1. Sr₂MgRh₄As₃ in P4̄m2: r2SCAN interband ε2 (3 eV) 8.7, interband ε2 (5 eV) 5.3
2. Ta₂V₄C₃P₃ in C2/c: r2SCAN interband ε2 (3 eV) 15, interband ε2 (5 eV) 12
3. Y₃Rh₉Sn₃As₂ in P6̄2m: r2SCAN interband ε2 (0.5 eV) 50, interband ε2 (0.75 eV) 33, interband ε2 (1 eV) 33, interband ε2 (1.25 eV) 30, interband ε2 (1.5 eV) 24, interband ε2 (2 eV) 18
4. Y₁₀Ge₃Sb₃ in P6̄2m: r2SCAN interband ε2 (0.5 eV) 36, interband ε2 (0.75 eV) 24, interband ε2 (1 eV) 15, interband ε2 (1.25 eV) 10, interband ε2 (1.5 eV) 16, interband ε2 (2 eV) 15
5. MgZr₄S₈ in C2/m: r2SCAN interband ε2 (0.5 eV) 2.0, interband ε2 (0.75 eV) 1.0, interband ε2 (1 eV) 0.44, interband ε2 (1.25 eV) 0.10, interband ε2 (1.5 eV) 0.11, interband ε2 (2 eV) 0.28
6. Mg3Ga4Al in Pmma: r2SCAN interband ε2 (3 eV) 9.7, interband ε2 (5 eV) 1.7
7. PdGaAl4 in I41/amd: r2SCAN interband ε2 (0.5 eV) 42, interband ε2 (0.75 eV) 26, interband ε2 (1 eV) 14, interband ε2 (1.25 eV) 12, interband ε2 (1.5 eV) 12, interband ε2 (2 eV) 19
8. CaYIn₄O₈ in R3m: r2SCAN interband ε2 (3 eV) 0.34, interband ε2 (5 eV) 0.88
9. La₅Y₂In in Fmm2: r2SCAN interband ε2 (0.5 eV) 100, interband ε2 (0.75 eV) 58, interband ε2 (1 eV) 47, interband ε2 (1.25 eV) 41, interband ε2 (1.5 eV) 34, interband ε2 (2 eV) 23
10. Gd2Be2GeSi in P-6m2: r2SCAN interband ε2 (3 eV) 12, interband ε2 (5 eV) 9.1
11. Ta₂Be₃Al in P6₃/mmc: r2SCAN interband ε2 (3 eV) 16, interband ε2 (5 eV) 9.2
12. Y₂PtSi in P2₁/m: r2SCAN interband ε2 (3 eV) 7.6, interband ε2 (5 eV) 8.6
13. Ta3Pd2Pt2 in Cmmm: r2SCAN interband ε2 (0.5 eV) 77, interband ε2 (0.75 eV) 59, interband ε2 (1 eV) 44, interband ε2 (1.25 eV) 38, interband ε2 (1.5 eV) 32, interband ε2 (2 eV) 24
14. V₃ZnN in Cmcm: r2SCAN interband ε2 (3 eV) 18, interband ε2 (5 eV) 7.7
15. Mg₃TaPt₁₂ in P4/mmm: r2SCAN interband ε2 (3 eV) 15, interband ε2 (5 eV) 6.4
16. LaAg₃Au in P2₁/m: r2SCAN interband ε2 (3 eV) 7.5, interband ε2 (5 eV) 6.3
17. MnCu₂Al₃ in P4/mmm: r2SCAN interband ε2 (0.5 eV) 55, interband ε2 (0.75 eV) 49, interband ε2 (1 eV) 31, interband ε2 (1.25 eV) 35, interband ε2 (1.5 eV) 34, interband ε2 (2 eV) 25
18. La₂IrGa₁₀ in I4/mmm: r2SCAN interband ε2 (3 eV) 17, interband ε2 (5 eV) 8.6
19. Ba₂Pd₆CuSb in C2/m: r2SCAN interband ε2 (3 eV) 10, interband ε2 (5 eV) 4.2
20. FeCuAl₂ in P4/mmm: r2SCAN interband ε2 (0.5 eV) 33, interband ε2 (0.75 eV) 23, interband ε2 (1 eV) 21, interband ε2 (1.25 eV) 21, interband ε2 (1.5 eV) 21, interband ε2 (2 eV) 16
21. Sn₃SeS₂ in Immm: r2SCAN+rVV10 interband ε2 (0.5 eV) 20, interband ε2 (0.75 eV) 16, interband ε2 (1 eV) 17, interband ε2 (1.25 eV) 21, interband ε2 (1.5 eV) 23, interband ε2 (2 eV) 33
22. SmPdSb₂ in P4/nmm: r2SCAN interband ε2 (3 eV) 12, interband ε2 (5 eV) 7.5
23. Ho₃Pt₂Ga₉ in Immm: r2SCAN interband ε2 (3 eV) 18, interband ε2 (5 eV) 9.3
24. Cu₅Au₆As in Immm: r2SCAN interband ε2 (3 eV) 9.5, interband ε2 (5 eV) 5.6
25. ZnSbF₆ in R3̄: r2SCAN interband ε2 (3 eV) 0.00, interband ε2 (5 eV) 0.99
26. HfRhCuIn in F-43m: r2SCAN interband ε2 (0.5 eV) 38, interband ε2 (0.75 eV) 11, interband ε2 (1 eV) 8.1, interband ε2 (1.25 eV) 48, interband ε2 (1.5 eV) 20, interband ε2 (2 eV) 9.1
27. Ba₂MgGa₃Ge₄ in P4̄m2: r2SCAN interband ε2 (3 eV) 21, interband ε2 (5 eV) 6.6
28. CoRuZnSn in F4̄3m: r2SCAN interband ε2 (0.5 eV) 24, interband ε2 (0.75 eV) 34, interband ε2 (1 eV) 28, interband ε2 (1.25 eV) 36, interband ε2 (1.5 eV) 28, interband ε2 (2 eV) 16
29. Mg₁₀Ag₃Ga₃ in P6̄2m: r2SCAN interband ε2 (3 eV) 6.8, interband ε2 (5 eV) 1.7
30. Hf₂Ti in Pnma: r2SCAN interband ε2 (3 eV) 13, interband ε2 (5 eV) 6.9
31. Sc3Cu4Sn4 in Immm: r2SCAN interband ε2 (3 eV) 15, interband ε2 (5 eV) 9.6
32. nickel(II) telluride in R3̄m: r2SCAN+rVV10 interband ε2 (3 eV) 3.8, interband ε2 (5 eV) 5.5